Simulation summary

AlGaP2 (P-4m2, No. 115) by revPBE (remark: doubtful: it includes the strain energy of another functional's geometry) → E_mix (ref. AlP and GaP, both F-43m) 1.524 meV per atom